DFT results

Crystal & Space group & System & Theory & Remark & Smallest-magnitude principal value of the ¹⁷O hyperfine tensor [MHz] & ¹⁷O HFC principal value A$_{ii}$ (second largest in magnitude) [MHz] & Largest-magnitude principal value of the ¹⁷O hyperfine tensor [MHz] & Core-polarisation term of the isotropic ¹⁷O HFCC [MHz] \\
\hline
monoclinic HfO$_2$ & - & mercury on the hafnium site (Hg$_{Hf}$), charge -3, spin 1/2, about C1 symmetry, nucleus: O with 3 Hf at 2.07 to 2.16 Å, 2.64 Å from the atom with the most spin & HSE06 hybrid DFT & this charge is never the stable one & -42.2 & -42.5 & -56.9 & 3.15 \\
θ-Al$_2$O$_3$ & - & nitrogen on the oxygen site neighboring the aluminum vacancy (N$_{O}$–V$_{Al}$), charge -2, spin 1, on the Al site with 4 O at a mean 1.77 Å and the O site with 3 Al at a mean 1.83 Å, about Cs symmetry, nucleus: O with 4 Al at 1.81 to 2.09 Å, 2.44 Å from the atom with the most spin & HSE06 hybrid DFT & - & -17.2 & -17.5 & -36.0 & 4.63 \\
HfZrO$_4$ & Pc, monoclinic & platinum on the hafnium site (Pt$_{Hf}$), polar orthorhombic phase, Hf and Zr in alternate (001) planes, charge -1, spin 1/2, about C1 symmetry, nucleus: O with 2 Zr at 1.99 to 2.09 Å and 1 Pt at 2.20 Å, 2.2 Å from the atom with the most spin & HSE06 hybrid DFT & - & -63.4 & -64.2 & -161 & 27.0 \\